Simulation summary

rev-vdW-DF2 run on NH2/TiN(100) adsorption system with a bare substrate, coverage 0.86 per nm², intact finished: shortest bond from adsorbate N to surface Ti = 1.95 Å